Simulation summary

Formula	Symmetry	System	Functional	Result	observed
(001) B1 potassium fluoride surface	-	5.4-Å-thick slab	DFT (PBE)	calculated Eg^dir 5.008 eV	bulk KF (rock-salt, Fm-3m): band gap = 11.0 eV (approximate)
tetragonal ruthenium dioxide (RuO2)	P42/mnm, #136	-	DFT (PBEsol)	mean density of states in a window of roughly ±0.4 eV centred on EF 0.686 states/eV per atom	-